Calculated properties

Formula & Symmetry & Case & Theory & Remark & Result \\
\hline
the gas-phase reaction Cr(PF3)5 → Cr(PF3)4 + PF3 & - & - & ωB97M-V//PBE0-D3(BJ) & this method missed its lab check & Gibbs energy of reaction at 500 K and 1 bar 65 kJ/mol; Gibbs energy of reaction at 700 K and 1 bar 28 kJ/mol \\
clean TiN(100) surface & - & ordered monolayer of the sulfonic acid C18H38O3S (R-SO3H → RSO3* + ½ H2, R = octadecyl), 3.74 molecules per nm², 1 per cell & rev-vdW-DF2 & this kind of calculation missed its lab check; such tilts were far too large & tilt of the tails from the surface normal 53 degrees \\
clean Ru(0001) surface & - & Cl atom (in Cl3Si; bonded to Si, and to Ru of the surface; one of 2 alike) of the adsorbed product of the step SiCl4 → SiCl3* + Cl*, coverage 0.99 per nm² & r2SCAN+rVV10 & the product may have lower forms & bond length Cl-Si 2.18 Å; bond length Cl-Ru (to the surface) 2.51 Å; height above the adsorbate-free surface's top heavy atom 2.5 Å \\
HfZrO4 & Pc & Cr on the Hf site (CrHf), polar orthorhombic phase, Hf and Zr in alternate (001) planes, charge -1, spin 3/2, about C1 symmetry & r2SCAN on HSE06 geometries & - & net spin on all the Cr atoms 2.85 electrons; net spin on all the Hf atoms 0.01 electrons; net spin on all the O atoms 0.11 electrons; net spin on all the Zr atoms 0.03 electrons \\
adsorbate-free Y2O3(111) (bixbyite) & - & ligand transfer O* + SiF4 → O-SiF3* + F*, which hands F to a top Y atom (originally bonded to 5 O), 1.94 nm² cell & r2SCAN+rVV10 & not checked against measurements; the barrier may be largely the molecule's release from another site; the ligand ends on another atom & activation barrier (from the adsorbed state) 0.32 eV; transition-state energy (relative to the separated reactants) -2.14 eV; reverse barrier 0.73 eV \\
ferroelectric t-BaTiO3(001) (P4mm) between (001)-oriented platinum plates with no voltage across them & - & 17 cation planes thick, ending in TiO2, fcc Pt strained to fit the film, abrupt single-domain model, with Hf in place of all the outermost cations at its top interface, polarized toward the top interface, reached by spontaneous reversal from the opposite polarity & PBEsol on r2SCAN+rVV10 geometries & not checked against measurements; a band edge may be pinned at the Fermi level & out-of-plane electric field in the film (negative if it opposes the polarization) 0.3 MV/cm \\
non-crystalline Ga-Zn oxide of metal composition Ga:Zn = 1:1 & - & H atom (neighbours Zn at 1.58 Å (which has 3 O), Zn at 1.89 Å (4 O); nearest O at 2.61 and 2.74 Å) at an O vacancy with one H 2.2 Å away (charge -1; as H on metal; the missing O was bonded to 1 Ga and 3 Zn; the metals nearest to the vacant site are Zn at 1.5 Å, Zn at 1.9 Å, Zn at 2.1 Å, Ga at 2.3 Å and Ga at 3.4 Å) & LAK on r2SCAN geometries & such values missed their lab check, which had only other elements; a learned potential made the glass; the structure isn't a minimum in HSE06; metals trap two of the electrons & quadrupole coupling C_Q of ²H 0.064 MHz; field-gradient asymmetry η 0.32 \\
Si3H8* dissociation into SiH3SiHSiH3* and H* on Si-terminated Mo3Si(110) with 5.9 preadsorbed I atoms per nm² & - & 1.35 nm² cell & harmonic transition-state theory on r2SCAN+rVV10//rev-vdW-DF2 & the same calculation in rev-vdW-DF2 missed its lab check on clean surfaces' barriers; the layer rearranges into a higher form than its reference, and a lower one may exist & log10 of the reaction probability per collision from the gas (300 °C, if the layer doesn't block it) -12.3 \\
wurtzite AlN & - & defect pair of Ge on the Al site and Si on the Al site (GeAl–SiAl), charge +1, spin 1/2, about Cs symmetry, nucleus: Al with 4 N at 1.88 to 1.90 Å, 3.13 Å from the atom with the most spin, mean of 2 alike & hybrid DFT (HSE06) & this charge is never the stable one; the isotropic part lacks core polarization & isotropic ²⁷Al hyperfine coupling a -9.84 MHz; axial ²⁷Al hyperfine coupling b (A∥ = a + 2b) 0.36 MHz \\
hexagonal SiC & P6_3mc & C recoil, 4H polytype, on one of the polytype's inequivalent sites, bonded to 4 Si, 192-atom cell at 0 K, kicked about 3° off [000-1], 3° from pointing at a bonded neighbour, on a line that passes 0.1 Å from the Si atom 1.9 Å ahead, one trajectory after a recoil of 97.2 eV & r2SCAN molecular dynamics & - & distance of the struck atom from its site (at 271.62 fs) 2.32 Å; distance of the struck atom from its site (at 404.99 fs) 2.17 Å \\
Au_2 on Mo(110)-(2×1)-O (0.5 ML, threefold hollow sites) & - & lowest heaped or upright form & r2SCAN+rVV10 & - & shortest Au-Au distance within the cluster 2.50 Å; shortest distance to a surface Mo atom 2.68 Å; net Bader charge on the cluster -0.50 e; net Hirshfeld spin moment on the cluster 0.0 μB; adhesion energy against the free cluster frozen in this shape (positive if bound) 2.92 eV \\
α-cristobalite SiO2(101) slab with single (Q3) silanols at a coverage of 4.9 nm⁻² & - & C atom (in C6H18N3Zr; bonded to 3 H and N; one of 2 alike) of the adsorbed product of the step O-Zr(NEtMe)3* + NH3 → O-Zr(NH2)(NEtMe)2* + HNEtMe (earlier: Zr(NEtMe)4 binds at O-H and loses NEtMe as HNEtMe), coverage 0.61 per nm² & HSE06 ΔSCF on r2SCAN+rVV10 geometries & not checked against measurements; the product may have lower forms & core-level C 1s binding-energy shift (relative to C bonded to 3 H and N in gaseous Zr(NEtMe)4, a mean over 4 such atoms) 0.00 eV \\
β-Si3N4(0001) with 6.0 NH2 and 6.0 NH per nm² & - & reaction N-WCl4* + N2H4 → N-WCl3(NHNH2)* + HCl (co-reactant's ligand exchange; following N-H* + WCl5 → N-WCl4* + HCl; the grafted W is bonded to one N of the surface; one surface proton has also moved), 1.50 nm² cell & transition-state theory on ωB97M-V//r2SCAN+rVV10 & r2SCAN+rVV10 missed its lab check on barriers; a lower path may exist; the products lie above the transition state & log10 of the rate of crossing the barrier in s⁻¹ (from the gas at 1 Torr, per free site, 200 °C) 0.8; log10 of the rate of crossing the barrier in s⁻¹ (from the gas at 1 Torr, per free site, 300 °C) 1.0; log10 of the rate of crossing the barrier in s⁻¹ (from the gas at 1 Torr, per free site, 400 °C) 1.2; log10 of the rate constant of crossing the barrier in s⁻¹ (from the adsorbed state, 100 °C) -1.4; log10 of the rate constant of crossing the barrier in s⁻¹ (from the adsorbed state, 200 °C) 1.7; log10 of the rate constant of crossing the barrier in s⁻¹ (from the adsorbed state, 300 °C) 3.8 \\
α-Al2O3 & - & Tc on the Al site (TcAl), charge +3, spin 1/2, about C1 symmetry, nucleus: O with 3 Al at 1.92 to 2.10 Å and 1 Tc at 1.97 Å, 1.97 Å from the atom with the most spin & r2SCAN on HSE06 geometries & in a test radical the isotropic part was over 25% off the all-electron value & isotropic ¹⁷O hyperfine coupling a -8.49 MHz; axial ¹⁷O hyperfine coupling b (A∥ = a + 2b) -8.45 MHz \\
amorphous In-Ga-Zn-O (In:Ga:Zn = 3:2:1) & - & O atom (bonded to 1 In, 2 Ga and 1 Zn; 2.64 Å from the defect) at interstitial H (charge -1; as H on metal; nearest metals In at 1.8 Å, Ga at 1.9 Å, Ga at 2.3 Å, In at 2.6 Å and Ga at 3.7 Å) & DFT (r2SCAN) & such values missed their lab check; a learned potential made the glass; usually not the lowest form at this charge; includes a lasting rearrangement of the glass; the sign means little, as η is near 1 & quadrupole coupling C_Q of ¹⁷O -3.17 MHz; field-gradient asymmetry η 0.98 \\
ferroelectric orthorhombic HfO2 & - & defect pair of La on the Hf site and Zr on the Hf site (LaHf–ZrHf), charge 0, spin 1/2, about C1 symmetry, nucleus: La with 8 O at 2.29 to 2.97 Å, part of the defect, 2.32 Å from the atom with the most spin & DD-PBE0 on HSE06 geometries & a lower, rearranged state exists; the electron may be partly the host's own; the isotropic part lacks core polarization & isotropic ¹³⁹La hyperfine coupling a 115 MHz; axial ¹³⁹La hyperfine coupling b (A∥ = a + 2b) 50.8 MHz \\
amorphous MgAl2O4 network & - & one triplet O2 molecule, at one cell's bottleneck, centred 1.03 Å from the nearest atom of the undisturbed glass, closest contact O to Al 1.90 Å & transition-state theory on r2SCAN+rVV10 & not checked against measurements; a learned potential made the glass; bonds of the glass change; the search can miss sites where the gas takes an electron or reacts; for the intact gas, which may also react with the glass; the gas reacts beyond the saddle; the barrier is only a lower bound for its path; the gas is partly an ion, which semilocal DFT favours; some of the gas's spin passes to the glass; a lower path may be missing; uncertain by an order of magnitude or more; a real film may be far more permeable & log10 of the permeability in mol/(m s Pa) (that cell's, dilute gas, 25 °C) -69.3; log10 of the permeability in mol/(m s Pa) (that cell's, dilute gas, 200 °C) -49.6; log10 of the permeability in mol/(m s Pa) (that cell's, dilute gas, 400 °C) -39.6 \\
wurtzite GaN & - & K on the Ga site (KGa), charge -1, spin 1/2, about Cs symmetry, nucleus: Ga with 4 N at 1.93 to 1.94 Å, 1.94 Å from the atom with the most spin, mean of 2 alike & hybrid DFT (HSE06) & the isotropic part lacks core polarization & principal ⁶⁹Ga hyperfine value (smallest in size) -86.7 MHz; principal ⁶⁹Ga hyperfine value (middle in size) -88.1 MHz; principal ⁶⁹Ga hyperfine value (largest in size) -91.8 MHz \\
AlAs & F-43m & O on As's site at the As core of the 90° Shockley partial, Burgers vector 1/6⟨112⟩, line along ⟨110⟩, glide plane (111), core structure: glide set, with the double-period reconstruction, one defect per 16.1 Å of line & DFT (r2SCAN) & - & distance from O to its nearest atom (at the core, charge -1) 1.85 Å; Löwdin charge of O (at the core, charge -1) -0.82 e; distance of its best site from the core's centre (charge -1) 0.7 Å; excess Voronoi volume of its best site in the clean core (charge -1) 2.0 % \\
clean Rh(111) surface & - & band of the bend of RhH bonded to 9 Rh and Si (mixed with the Si-Cl stretch of Cl bonded to Rh and Si; one mode per cell) at the reacting site before the step SiH2Cl* → SiH2* + Cl* (earlier: SiH2Cl2 dissociates at its bond to Cl), 1.0 nm² cell & r2SCAN+rVV10 & - & share of the named motion in the band 56 % \\
the aqueous cleavage of the Si-N bond of Si(NHSiH3)(NH2)2-NH2 (a cluster model of silicon nitride) by water & - & 3 further explicit waters, in pure water, associative path & ωB97M-V/C-PCM//B3LYP-D4 & this method missed its lab check & Gibbs energy of the second intermediate relative to the separated reactants (adduct, 25 °C) 5.1 kJ/mol; Gibbs energy of the second transition state relative to the separated reactants (Si-N breaks, 25 °C) 5.9 kJ/mol \\
hydrogen-terminated 4H-SiC(11-20) surface & - & neutral As atom on Si's site, 1.07 nm² cell & rev-vdW-DF2//r2SCAN+rVV10 & r2SCAN+rVV10 missed its lab check & segregation energy from the fifth atomic layer to the top atomic layer (negative if favourable) -0.81 eV; segregation energy from the fifth atomic layer to the second atomic layer (negative if favourable) 0.08 eV; segregation energy from the fifth atomic layer to the third atomic layer (negative if favourable) 0.02 eV; segregation energy from the fifth atomic layer to the fourth atomic layer (negative if favourable) 0.00 eV; segregation energy from the fifth atomic layer to the top atomic layer, with that site's H gone to the gas as ½ H2 (negative if favourable) -2.48 eV \\
Ge(100)-(2×1), with one Br on each dimer atom & - & etch step (*Ge)2GeBr2 + H2O(g) → (*Ge)GeBr2(OH) + *GeH (H2O breaking the Ge-Ge back bond; once the site has reacted with 1 Br2), 1.28 nm² cell & r2SCAN+rVV10 & this method missed its lab check on barriers; a higher saddle may lie on the way; includes the strain of a crowded layer; one ligand starts as a bridge to another atom; other bonds change too; the saddle covers only a later part of the step & activation barrier (from the adsorbed state) 0.56 eV; transition-state energy (relative to the separated reactants) 0.21 eV; overall barrier (largest rise from any state to a later one) 0.56 eV \\
perovskite CaTiO3:Zn (1 Zn_Ca per 8 f.u.) & - & stress-free, space group Pm, pseudocubic axes a ≤ b ≤ c & r2SCAN+rVV10 & not checked against measurements; the perovskite cell's tilts and polarity may come from its cation order & mean bond angle at the anions that join octahedra 152.0 degrees; largest deviation of a cell angle from 90° 1.3 degrees \\